Calculated properties

Formula, Case, Theory, Remark, Result
wurtzite ZnO with Li on 16.7% of the cation sites and Ga on 16.7% of the cation sites, "stress-free, one quasi-random Zn32Li8Ga8O48 cell, single domain", HSE06, the same calculation in r2SCAN+rVV10 missed its lab check, "piezoelectric modulus d33 10.7 pm/V; piezoelectric modulus d31 -4.8 pm/V; piezoelectric modulus d15 -9.5 pm/V; thin-film piezoelectric coefficient d33,f along c, substrate-clamped 6.36 pm/V"
polar orthorhombic (Pca21) Hf0.5Zr0.5O2 with Sr on 3.12% of the cation sites and W on 3.12% of the cation sites, "stress-free, one quasi-random Hf15Zr15SrWO64 cell, single domain, axis 1 the long one and 3 along the polarization as counted from fluorite", r2SCAN+rVV10, not checked against measurements, "piezoelectric modulus d33 -2.7 pm/V; piezoelectric modulus d31 -4.7 pm/V; piezoelectric modulus d32 -2.1 pm/V; piezoelectric modulus d15 -3.5 pm/V; piezoelectric modulus d24 7.9 pm/V; thin-film piezoelectric coefficient d33,f along c, substrate-clamped -4.65 pm/V"
"V,N-codoped polar orthorhombic ZrO2 (Pca2₁) with V on 6.25% of cation sites and N on 3.12% of anion sites", "zero stress, single Zr30V2O62N2 SQS, single domain, axis 1 ∥ long axis, axis 3 ∥ P (fluorite reference)", PBEsol, not checked against measurements; functionals disagree widely, "piezoelectric modulus d33 -2.2 pm/V; thin-film piezoelectric coefficient d33,f along c, substrate-clamped -4.89 pm/V"
"La,Gd-codoped polar orthorhombic (Pca2_1) Hf0.5Zr0.5O2 with La on 6.25% and Gd on 6.25% of the cation sites and compensating vacancies on 3.12% of the O sites", "zero stress, single Hf14Zr14La2Gd2O62 SQS, single domain, axis 1 ∥ long axis, axis 3 ∥ P (fluorite reference)", PBEsol, not checked against measurements, "piezoelectric modulus d33 -1.7 pm/V; piezoelectric modulus d31 0.1 pm/V; piezoelectric modulus d32 -2.2 pm/V; piezoelectric modulus d15 2.6 pm/V; piezoelectric modulus d24 10.5 pm/V; thin-film piezoelectric coefficient d33,f along c, substrate-clamped -2.49 pm/V"
wurtzite ZnS with Mg on 16.7% of the cation sites, "stress-free, one quasi-random Zn40Mg8S48 cell, single domain", r2SCAN+rVV10, not checked against measurements, "piezoelectric modulus d33 3.4 pm/V; piezoelectric modulus d31 -2.0 pm/V; piezoelectric modulus d15 -5.7 pm/V; thin-film piezoelectric coefficient d33,f along c, substrate-clamped 2.10 pm/V"
"indium- and lanthanum-codoped wurtzite AlN, with 16.7% and 16.7% of cation sites occupied, respectively", "σ = 0, monodomain, single SQS configuration, Al32In8La8N48", r2SCAN+rVV10, this method missed its lab check, "piezoelectric modulus d33 6.6 pm/V; piezoelectric modulus d31 -3.3 pm/V; piezoelectric modulus d15 -7.4 pm/V; thin-film piezoelectric coefficient d33,f along c, substrate-clamped 4.31 pm/V"
"Al,Cl-codoped polar orthorhombic Hf0.5Zr0.5O2 (Pca2₁) with Al on 6.25% of cation sites and Cl on 3.12% of anion sites", "zero stress, single Hf15Zr15Al2O62Cl2 SQS, single domain, axis 1 ∥ long axis, axis 3 ∥ P (fluorite reference)", HSE06, "not checked against measurements; uncertain, as one strain is very soft", piezoelectric modulus d33 -3.3 pm/V; piezoelectric modulus d31 -13.5 pm/V; piezoelectric modulus d32 -1.6 pm/V; piezoelectric modulus d15 -13.6 pm/V; piezoelectric modulus d24 2.6 pm/V
Ag-substituted polar orthorhombic HfO2 with Ag on 6.25% of cation sites and 4.69% of the O sites vacant to compensate it, "zero stress, single Hf30Ag2O61 SQS, single domain, axis 1 ∥ long axis, axis 3 ∥ P (fluorite reference)", r2SCAN+rVV10, "not checked against measurements; uncertain, as one strain is very soft", piezoelectric modulus d33 -1.8 pm/V; piezoelectric modulus d31 5.8 pm/V; piezoelectric modulus d32 -5.6 pm/V; piezoelectric modulus d15 8.8 pm/V; piezoelectric modulus d24 14.3 pm/V